Computed values

- Zr3CN2 (P-3m1), (10-10) surface, 8.5 Å film: PET-OMAD-S (machine-learned potential) γ<sub>surf</sub> 3.03 J m⁻²
- WSTe (R3m), free-standing 2D crystal, 1L: PBE (remark: doubtful) electron affinity 4.44 eV
- AlNbO<sub>4</sub> (aluminum niobate) (Cmmm), (010) facet, 9.9 Å thin film: optB86b-vdW ionization potential 7.25 eV
- VSSe (P6<sub>3</sub>mc), free-standing 2D crystal, 1L: LDA magnetization M 0.22 μB per atom
- Ga5P4As (R3m): PBE ΔE<sub>f</sub> -0.41 eV atom⁻¹
- ordered ZnS<sub>0.5</sub>Se<sub>0.5</sub> (R3m): PBE mean atomic volume 21.8 Å³/atom
- Ge (germanium), phosphorus substitutional (PGe), 1 out of 32: r²SCAN D(E) averaged from about 0.4 eV below to about 0.4 eV above E<sub>F</sub> 0.191 states/eV per atom
- Bi3Sb3Se5S4, sheet: PBE+D3(BJ) ionization potential 5.66 eV
- hcp Sc (P63/mmc), (10-10) surface, 5.7 Å film: PBE D(E) averaged from about 0.2 eV below to about 0.2 eV above E<sub>F</sub> 1.558 states/eV per atom
- (110) beta-gallium nitride surface, 6.4 Å thin film: LDA electron affinity 4.53 eV [experiment: GaN (P63mc): electron affinity 4.1 eV (n-type)]
- Au<sub>4</sub>CuAgSn<sub>6</sub> (P3m1): MACE-MPA-0 (machine-learned potential) isotropic aggregate V<sub>S</sub> 1.225 km s⁻¹, θ<sub>D</sub>^el 144.7 K
- (010) SnGe<sub>4</sub>STe<sub>4</sub> surface (Cm), 6.3 Å thin film: PBE electron affinity 4.24 eV